DFT results

- SnSc2BaO6 (P4/mmm): optB88-vdW (remark: doubtful: it includes the strain energy of another functional's geometry) ΔEf -2.8 eV/atom
- Sn2ZnCa2 (C2/m): r²SCAN+SOC electronic DOS in a window of about ±0.2 eV centered on the Fermi energy 0.231 states/eV per atom